DFT results

Within DFT-PBEsol, a (110) slab of scandium aluminum nitride Sc₄AlN₅ (I4/m, No. 87) (slab thickness = 19.6 Å) is found to have an ionization energy of 3.52 eV.
B2NAs (Cm) was studied in optB88-vdW (remark: doubtful: it includes the strain energy of another functional's geometry), where its energy of formation equals -0.03 eV/atom.